1. cubic iridium (Ir) in Fm-3m, point defect Na_Ir: optB86b-vdW on r2SCAN geometries (remark: not checked against measurements) Na defect formation energy (reference: elemental bulk Na) 1.51 eV
2. Si_i in amorphous MoN, relaxation started from the biggest holes in the network, averaged over sites: RPBE on r2SCAN geometries (remark: not checked against measurements; a learned potential made the glass) formation energy in the Si-rich limit (bulk Si reference) -0.02 eV